Computed values

MgPd2Cu (space group Fm-3m), (110) surface, 8.6 Å film
functional: r2SCAN+SOC
density of states within about 0.2 eV of the Fermi level: 0.238 states/eV per atom

Ir3Rh5 (space group P4/mmm), (110) surface, 3.8 Å film
functional: r2SCAN meta-GGA
density of states within about 0.2 eV of the Fermi level: 1.912 states/eV per atom

Ba2Zn, film with its surfaces parallel to the (110) planes, thickness ~12 Å, Hf replacing the outermost Ba atoms
functional: r2SCAN meta-GGA
density of states within about 0.2 eV of the Fermi level: 0.951 states/eV per atom

GaRu3Ti2 (space group No. 123)
functional: optPBE-vdW
density of states within about 0.2 eV of the Fermi level: 0.391 states/eV per atom